Simulation summary

compound, case, functional, remark, ¹¹⁵In C_Q [MHz]
amorphous form of InGaZnO₄, "In atom (bonded to 5 O at 2.06 to 2.25 Å), defect-free, melt-quenched sample 4", HSE06 on r2SCAN geometries, "such values missed their lab check, which had only other elements; a learned potential made the glass", -183